DFT results

aluminum nitride (AlN), nearest-neighbor Sc_Al–Be_Al pair by HSE06 hybrid DFT (remark: shallow levels aren't counted) => highest stable charge 1 e, lowest stable charge -1 e
HfZrO4 in Pc, Al on Hf's site next to Si on Hf's site, an ordered alloy by HSE06 hybrid DFT (remark: the host may rearrange around Al_Hf–Si_Hf(+2); shallow levels aren't counted) => highest stable charge 2 e